Computed values

aqueous cleavage of the Si-N bond of Si(NH2)(OH)2-NH2 (a cluster model of silicon nitride) by the HO2⁻ anion with its O-O bond intact, microsolvated by 3 extra waters, 1 mol/L etchant, associative route; DLPNO-CCSD(T)/CBS//B3LYP-D4 plus ωB97M-V/SMD solvation (remark: this method missed its lab check; the change with temperature is unreliable; ωB97M-V's Si-N barriers are far below those from measured etch rates); log10 of the pseudo-first-order Eyring rate constant per bond in s⁻¹ at 80 °C and 1 mol/L etchant 6.3
Si–Ge bond cleavage in SiH2(OH)-GeH3 (SiGe cluster model) by HF2⁻ and NH4⁺ in aqueous solution, extra explicit H2O: 3, etchant: 1 mol/L, preassociated, mechanism: associative; ωB97M-V/C-PCM//B3LYP-D4 (remark: this method missed its lab check; the change with temperature is unreliable; ωB97M-V's barriers for Ge and SiGe are far above those from measured etch rates); log10 of the Eyring rate constant per bond (s⁻¹) at 80 °C and 1 M preassociated etchant 1.7
hydrolysis of the Si-Si bond in Si(SiH3)F2-SiH3 (a cluster model of silicon) in aqueous solution, neat H₂O, associative path, 6 added explicit H₂O; r²SCAN-D4/SMD//B3LYP-D4 (remark: this method missed its lab check; the change with temperature is unreliable); log10 of the reaction rate per bond in 1/s from the Eyring equation for pure water at 80 °C 2.5; log10 of the reaction rate per bond in 1/s from the Eyring equation for pure water at 160 °C 2.8
breaking of the Si-N bond by OH⁻(aq) in SiN_x modeled as the cluster SiF3-N(SiH3)2, microsolvated by 6 extra waters, 1 mol/L etchant, associative route; r²SCAN-D4/SMD//B3LYP-D4 (remark: this method missed its lab check; the change with temperature is unreliable; ωB97M-V's Si-N barriers are far below those from measured etch rates); log10 of the pseudo-first-order Eyring rate constant per bond in s⁻¹ at 80 °C and 1 mol/L etchant 3.1
cleavage of the Si–O bond by H3PO4 in water for the Si(OH)3-OSi(OH)3 cluster model of SiO2, 1 further explicit water, etchant at 1 mol/L, associative path; LC-ωPBE-D3(BJ)/SMD//B3LYP-D4 (remark: this method missed its lab check; the change with temperature is unreliable); log10 of the pseudo-first-order Eyring rate constant per bond in s⁻¹ at 80 °C and 1 mol/L etchant 0.7; log10 of the pseudo-first-order Eyring rate constant per bond in s⁻¹ at 160 °C and 1 mol/L etchant 0.9